Simulation summary

Calculations on orthorhombic Ga4Mg4Nd3 in Immm with DFT (r2SCAN) (remark: 4f levels left out) yield a calculated band gap of 0.0 eV.

Calculations on trigonal BaGeTeO6 in P312 with hybrid DFT (HSE06) yield a calculated band gap of 5.1 eV.

With derived from HSE06, and from the study of a defect (r2SCAN, against HSE06's band edges), we obtain for a substitutional zirconium impurity at the tantalum site in orthorhombic TaBiO4 in Pnna a distance of the dopant's acceptor level from the nearer band edge of 0.78 eV.

Calculations on rhombohedral SnRh3Sr2 in R-3m with DFT (r2SCAN) yield a density of 8.11 g/cm³, an energy above competing phases of -5 meV/atom, a cohesive energy of 4.36 eV/atom and a states at Fermi level of 0.55 per eV per atom.

With hybrid DFT (HSE06), we obtain for RhSbSe in P213 a calculated band gap of 1.2 eV.

With DFT (r2SCAN), we obtain for a neutral vacancy on the oxygen sublattice in monoclinic BiBO3 in P21/c a change of the net moment by a vacancy of 0.00 μB.

Calculations on trigonal SbTe2 in P-3m1 with vdW-DF-cx yield a formation energy of 0.0 eV per atom.

With r2SCAN+rVV10, we obtain for cubic Al16Rh7Sc6 in Fm-3m a density of 5.10 g/cm³, an energy above competing phases of 5 meV/atom, a cohesive energy of 5.23 eV/atom and a states at Fermi level of 0.48 per eV per atom.

With a fit to the RPA's screening (on r2SCAN's bands), we obtain for orthorhombic Be2MgSe3 in Cmc21 an inverse range of the screening of 1.22 Å⁻¹.

Calculations on ScHfAlSi2 in Imm2 with DFT (r2SCAN) yield a mean energy of a set of vacancies of 1.85 eV.

Calculations on the rhombohedral Zn16AgY2 (01-11) surface in R3m with DFT (r2SCAN) yield a surface energy of 1.2 J/m².

Calculations on monoclinic SnPd2As in P21/c with r2SCAN+rVV10 yield a formation energy of -0.4 eV per atom.

With DFT (r2SCAN), we obtain for the (110) surface of LaCu3Ru4O12 in Im-3 a surface energy of 1.6 J/m².

With G0W0 with spin-orbit coupling, we obtain for LuBi7Sb8O32 in C2 a calculated band gap of 4.6 eV.

With DFT (r2SCAN), we obtain for monoclinic GaPt3Pd6 in P21/m a density of 14.43 g/cm³, an energy above competing phases of 14 meV/atom, a cohesive energy of 4.66 eV/atom and a states at Fermi level of 1.10 per eV per atom.

With DD-RSH-CAM, as a correction to r2SCAN+rVV10, we obtain for the orthorhombic ordered Mg0.5Zn0.5Te (010) surface in Pmn21 an electron affinity by DD-RSH-CAM of 3.09 eV and an ionisation energy by DD-RSH-CAM at the most stable face of 6.37 eV.

Calculations on monoclinic C4O2S4 in P21/c with r2SCAN+rVV10 yield a shear modulus of 7 GPa and a Young's modulus of 18 GPa.

With DFT (r2SCAN), we obtain for the L10 CdPt (101) surface a work function of 4.7 eV.

Calculations on CClF3 in Cmc21 with r2SCAN+rVV10 yield a formation energy of -1.6 eV per atom.

With RPBE, we obtain for the (114) surface of CeNi2Si3 in I4/mmm an adsorption energy of O by RPBE of -0.99 eV, an adsorption energy of C by RPBE of 2.12 eV and an adsorption energy of C less that of O by RPBE of 3.11 eV.

Calculations on tetragonal Ga5AgS8 in P-42m with DD-r2SCANH with spin-orbit coupling yield a calculated band gap of 2.8 eV.

Calculations on Nd3Ni2Ga3 in Cmcm with DFT (r2SCAN) yield a volume of 21 Å³ per atom.

With DFT (r2SCAN), we obtain for the (01-18) surface of Ti3WC4 in R-3m (remark: on (01−18), with the saddle 0.20 eV below the gas) a barrier to splitting gaseous H2O in r2SCAN of 0.00 eV.

With DFT (r2SCAN), we obtain for TcMn4Ge3 in P-31m a bulk modulus of 125 GPa.